Calculated properties

With HSE06 on r²SCAN+rVV10 geometries, we obtain for tetragonal (P42/nmc) ZrO2 with Sc on 6.25% of the cation sites and compensating vacancies on 1.56% of the O sites (stress-free, one quasi-random Zr30Sc2O63 cell) (remark: not checked against measurements) a calculated E_g (counting any defect levels) of 5.59 eV.

Calculations on Ir incorporated on the Al sublattice in sapphire (aluminum(III) oxide) (charge 0, atom: O with 3 Al at 1.84 to 2.02 Å and 1 Ir at 2.04 Å, 2.0 Å from the defect) with PBEsol ΔSCF on r²SCAN geometries (remark: such values missed their lab check) yield a ΔBE(O 1s) vs. defect-free bulk of 0.22 eV.